First-principles data

Q: What does r²SCAN on HSE06 geometries give for an Al atom occupying a B lattice site in h-BN (P63/mmc) (at the measured lattice, charge -1, spin 1/2, about Cs symmetry, nucleus: B with 3 N at 1.49 to 1.50 Å, with the most spin) (remark: this charge is never the stable one)?
A: The ¹¹B quadrupolar coupling constant CQ is 1.41 MHz and the atomic spin population (Voronoi partitioning) is 0.330 electrons.